{"compound": "Ta", "space_group": "Im-3m", "method": "r²SCAN", "electronic DOS in a window of about ±0.2 eV centered on the Fermi energy [states/eV per atom]": 1.251, "⟨vF⟩ [10⁵ m/s]": 6.190}
{"compound": "monoclinic MnFe3", "space_group": "C2/m", "method": "r²SCAN", "electronic DOS in a window of about ±0.2 eV centered on the Fermi energy [states/eV per atom]": 1.653, "⟨vF⟩ [10⁵ m/s]": 2.835}